Calculated properties

AlB2-type hafnium diboride | DFT (PBE) | E$_{form}$: -1.05 eV per atom [expt.: formation enthalpy = -80 kcal/mol, or -1.16 eV/atom (298 K)]